First-principles data

IrSb2 (space group P21/c) | DFT (r2SCAN) | closest atom–atom distance 2.614 Å
ordered InAs0.5Sb0.5 (space group C2/m) | DFT (r2SCAN) | closest atom–atom distance 2.801 Å
RbNa4I5 (space group C2/m) | hybrid DFT (HSE06) | closest atom–atom distance 3.192 Å
Mn2VS4 (space group C2/m) | DFT (r2SCAN) | closest atom–atom distance 2.399 Å
Au5Zn2Al2 (space group C2/m) | DFT (r2SCAN) | closest atom–atom distance 2.654 Å
Ca3Co4Ga2 (space group C2/m) | DFT (r2SCAN) | closest atom–atom distance 2.362 Å
Ti3Zr2C2N3 (space group C2/m) | DFT (r2SCAN) | closest atom–atom distance 2.137 Å
Zr3InC (space group C2/m) | DFT (r2SCAN) | closest atom–atom distance 2.222 Å
In2GaAlSe6 (space group C2/c) | hybrid DFT (HSE06) | closest atom–atom distance 2.405 Å
AgAs2 (space group P21/c) | DFT (r2SCAN) | closest atom–atom distance 2.441 Å
In5GaAs2Sb4 (space group C2) | DFT (r2SCAN) | closest atom–atom distance 2.533 Å
silver sulphite (space group P21/c) | hybrid DFT (HSE06) | closest atom–atom distance 1.499 Å
Cu4Al (space group P21/m) | DFT (r2SCAN) | closest atom–atom distance 2.541 Å
Ba2Cu2Cd2S5 (space group C2/m) | hybrid DFT (HSE06) | closest atom–atom distance 2.299 Å
Pb4SnSSe4 (space group C2/m) | hybrid DFT (HSE06) | closest atom–atom distance 3.004 Å
RbKBi2O4 (space group C2) | hybrid DFT (HSE06) | closest atom–atom distance 2.064 Å